First-principles data

Formula; Symmetry; Case; Theory; Calculated band gap [eV]
Fe2ScIn3S8; R-3m; +1.5% biaxial strain in the (0001) plane, other dimensions held; DFT-PBE; 0.00